Computed values

r²SCAN+rVV10 run on Cl7In4Sc in C2/m finished: m_e*[010] = 1.1 mₑ, electron effective mass m_e* along the c direction = 14 mₑ